isolated slab with 8 metal-atom layers built from bulk P21/c HfO2 in the (-101) orientation, O → NH substitution, 3 per 35 Å² on each side; r²SCAN+rVV10 (remark: not checked against measurements); mean bond length of N bound to 4 cations (inside the film): 2.12 Å; mean Bader charge of N bound to 4 cations (inside the film): -1.68 e
non-crystalline SiO2 with 4.1 surface OH groups per square nanometer, reaction O-H* + RuO4 → O-RuO3(OH)* at a full inhibitor layer of butyl(dimethylamino)dimethylsilane (bound by SiMe2(nBu)(NMe2) + H* → SiC6H15* + C2H7N; 2.1 per nm²), lateral cell area: 1.45 nm²; optB88-vdW//r²SCAN+rVV10 (remark: not checked against measurements; one patch of a glass that a learned potential made; the slab has a lower form); ETS relative to the separated reactants: 0.89 eV; reaction barrier from the adsorbed state: 1.57 eV; ETS(inhibited) − ETS(uninhibited), each at its best site: 0.36 eV; energy change of reaction from isolated reactants to adsorbed products: 0.71 eV
gaseous CrCl3⁺, triplet, cation of: chromium trichloride; r²SCAN-D4//ωB97X-D3(BJ) (remark: the singlet is spin-contaminated, so the true gap is probably about twice this); singlet–triplet electronic energy gap (ES − ET): 0.39 eV
reaction of Si(OSiH3)(OH)2–OSiH3 (model compound for SiO2) with H3PO4 and the H3O⁺ ion that cleaves the Si–O linkage in water, microsolvated by 3 additional H2O, c(preassociated etchant) = 1 mol/L, associative path; PBE0-D3(BJ)/SMD//B3LYP-D4 (remark: this method missed its lab check; in ωB97M-V/SMD it lies below a neighboring minimum, so is no barrier from that side); Gibbs free energy of TS3 (Si-O bond cleavage) relative to the separated reactants at 25 °C: 63.5 kJ mol⁻¹
reaction CFCl2I(g) + e⁻ → CFCl2⁻(g) + I(g); r²SCAN-D4//ωB97X-D3(BJ) (remark: not checked against measurements); thermodynamic threshold energy at 0 K: -0.23 eV
magnesium monoxide (MgO), silver diffusing interstitially, path: the lowest for long-range travel, charge +1; r2SCAN (remark: not checked against measurements); migration energy barrier: 0.09 eV
GaN(0001) with three F for every four top Ga atoms and adsorbed SiCl4, coverage 0.95 × 10¹⁴ cm⁻², molecular state; ωB97M-V//r²SCAN+rVV10 (remark: not checked against measurements; partly dissociated, with a bond stretched by over 18%; the slab has an unscreened polarization field; at best metastable, as a reacted form is lower in r2SCAN+rVV10; a bond of the surface opens); adsorption energy (negative if bound): -1.03 eV
a C vacancy near the interface of SiO2 on 4H-SiC(1-100), 5.6 Å into the 4H-SiC from interface 1, at a site bonded to 4 Si; HSE06 (remark: one site in one model; this method missed its lab check); vertical transition level for charge +1 to 0 above the VBM of 4H-SiC: 2.36 eV; Franck-Condon relaxation energy in charge state 0 after the vertical transition from +1: 0.68 eV; vertical transition level for charge 0 to +1 above the VBM of 4H-SiC: 0.94 eV; Franck-Condon relaxation energy in charge state +1 after the vertical transition from 0: 0.74 eV; ΔQ (+1/0): 2.7 amu^½ Å
clean (0001) surface of ruthenium, reaction CoCp(CO)2 → Co(C5H5)(CO)* + CO* (CoCp(CO)2 = dicarbonyl(cyclopentadienyl)cobalt) at a full inhibitor layer of bis(dimethylamino)dimethylsilane (bound by SiMe2(NMe2)2 → SiC6H17N2* + ½ H2; 1.9 per nm²), at a gas pressure of 10 Pa, in a 1.57 nm² simulation cell; transition-state theory on r²SCAN+rVV10 (remark: not checked against measurements; from a constrained structure, not a true saddle; the inhibitors move aside, over an unknown barrier; the rate leaves out the wait in a deeper state, so may be far too fast; the top may be a constrained point on the way into the layer; with estimated vibrations); Arrhenius activation energy of the surface reaction starting from the adsorbed state at 250 °C: 0.27 eV; log10 of the pre-exponential factor for the reaction from the adsorbed state in s⁻¹ at 250 °C: 12.1; base-10 logarithm of the unimolecular rate constant from the adsorbed state in s⁻¹ at 250 °C: 9.4; log10 of the reverse rate constant in s⁻¹ at 250 °C: -11.3; log10 of the reactive sticking coefficient at 250 °C: -3.7
zinc monoselenide (ZnSe), tin-on-selenium substitution (Sn_Se); HSE06 (remark: a charge may not be stable; the host's gap may be too narrow); double acceptor level (-/2-) above Ev: 2.31 eV; double acceptor level (-/2-) below Ec: 0.11 eV
gas-phase reaction AlMe2(NHtBu) → AlMe2(NH2) + Me2C=CH2; PBE0-D3(BJ) (remark: not checked against measurements); HTS − H_reactants at 298 K, single step: 288.7 kJ mol⁻¹; ΔS‡ (298 K, 1 bar), one step: 4 J/(mol K)
NH2NH adsorbed on Mo(110) with an Br precoverage of 5.3 nm⁻², simulation cell of 1.12 nm² in the surface plane; optB88-vdW//rev-vdW-DF2 (remark: the same calculation in rev-vdW-DF2 missed its lab check on clean surfaces; the layer rearranges into a higher form than its reference, and a lower one may exist); ΔE_form (ref. NH3(g) and H2(g)): 0.10 eV; adsorption energy relative to that on the clean surface (positive = destabilized): 0.50 eV
gas-phase ion-pair formation e⁻ + In(NHMe)3 → In(NHMe)2⁻ + NHMe⁺ (rearranged) + e⁻; ωB97M-V//ωB97X-D3(BJ) (remark: not checked against measurements); thermodynamic threshold energy at 0 K: 6.73 eV
an antiparallel bilayer of WS2 on MoS2 in AbA BaB stacking, sites lettered from the bottom, anions in capitals, strained to a common lattice; optB86b-vdW (remark: not checked against measurements); calculated electronic band gap: 1.26 eV
gaseous Se(OH)(OiPr), name: hydroxo(isopropoxo)selenium; ωB97M-V without VV10//ωB97X-D3(BJ); permanent dipole moment: 0.57 D
Σ13 (431)[-111] symmetric tilt grain boundary in diamond-cubic C; HSE06 (remark: not checked against measurements); γGB: 3.564 J m⁻²
amorphous indium zinc oxide with an atomic In:Zn ratio of 1:2, O atom (bonded to 1 In and 3 Zn; 2.91 Å from the defect) at an O vacancy holding one H (charge +1; as H on metal; the missing O was bonded to 4 In; nearest metals In at 1.9 Å, In at 2.2 Å, In at 2.5 Å, Zn at 2.9 Å and In at 2.9 Å); r2SCAN (remark: not checked against measurements; a learned potential made the glass; without the cell's charged background, about 0.2 eV higher per unit of positive charge; with the core hole its sign may differ); O 1s BE shift (initial state only) vs. mean O BE of the defect-free film: -0.07 eV; ΔEB(O 1s, initial state) with respect to the same site in the defect-free cell: 0.07 eV
planar-constrained hexagonal h-Al0.83Sc0.17N with 16.7% of the cations replaced by Y, 0 GPa, Al32Sc8Y8N48 quasirandom supercell, single configuration; LDA (remark: not checked against measurements); E − Ewz: 106.2 meV per formula unit
4H-carborundum, copper interstitial (Cu_i), polytype 4H, defect charge +1, excl. free-carrier scattering, directional avg.; HSE06 (partly with r²SCAN force constants) + T-matrix and Boltzmann transport (remark: the same calculation in r2SCAN missed its lab check on dopants that give free carriers; the defect's scattering is probably a little low; from a small supercell, whose images affect the defect strongly); defect concentration for a 10% reduction in lattice thermal conductivity at 300 K: 1.8e+18 per cm³; defect concentration for a 50% reduction in lattice thermal conductivity at 300 K: 5.4e+19 per cm³
gas-phase dissociation Ni(CO)(CNMe) → Ni(CO) + CNMe, CNMe: methyl isocyanide; B2GP-PLYP-D3(BJ)//ωB97X-D3(BJ) (remark: not checked against measurements); BDE(0 K): 2.27 eV
gaseous RuHCl(CO)3; ωB97X-D3(BJ); total dipole moment: 3.08 D
elemental silicon (Si), defect pair of a hydrogen interstitial and substitutional platinum (H_i–Pt_Si), overall spin moment 0 μB when the defect charge is +1, 1 μB when it is 0; HSE06 (remark: such barriers missed their lab check, and real ones can be far lower); nonradiative electron capture barrier in the Marcus approximation, charge state +1 before capture: 0.65 eV
V_O defect in the interface region of a-Al2O3 on a-InGaZnO4, interface 2, depth 5.1 Å into a-InGaZnO4, CN(In) = 2, CN(Zn) = 2, Fermi energy at the a-InGaZnO4 VBM, molecular O2 as reference; HSE06 (remark: one site in one model; not converged with the cell's size; not checked against measurements); formation energy of the defect with charge q = +1: 1.11 eV; formation energy of the defect with charge q = 0: 3.13 eV
Al6Re (No. 63), Al–Re vacancy pair; PBEsol (remark: the same calculation in r2SCAN missed its lab check on diffusion in compounds; a lower path may exist; may depend on the cell's size); activation energy for migration along [001]: 2.79 eV; Ea of diffusion along [001], formation energy included, stoichiometric material at 300 °C: 4.73 eV